Crystal  Case  Method  Remark  Zn 2p3/2 CLS relative to the substrate component [eV]  Zn 2p3/2 XPS shift due to initial-state effects, measured from the substrate's own peak [eV]
(0001)-oriented wurtzite-phase ZnO, surface-hydroxylated to 5.6 bridging OH groups/nm²  surface Zn atom (bonded to 4 O; 1.3 Å below the adsorbate-free surface's top heavy atom; one of 3 alike) beside reacted ZnEt2 (split into C2H5Zn (on O) and C2H5 (on Zn)), areal coverage of 0.92 per square nanometer  r2SCAN ΔSCF on r2SCAN+rVV10 geometries  its lab check passed, but had no case like this; the slab has an unscreened polarization field; the slab's own field lowers the top's lines by roughly 0.2 eV against the substrate's; other products may be lower  0.61  0.40